Q: What does rev-vdW-DF2 give for the CCHCHCHC adsorbate on a Ni/Si-terminated NiSi(010) slab (bulk axes b < a < c) (remark: the surface itself rearranges)?
A: The net atoms-in-molecules (AIM) charge of the adsorbate is -2.60 e, the work-function difference between the surface with and without the adsorbate, one adsorbate per 1.16 nm² is -0.43 eV and the largest harmonic frequency of the adsorbed species is 3067 cm⁻¹.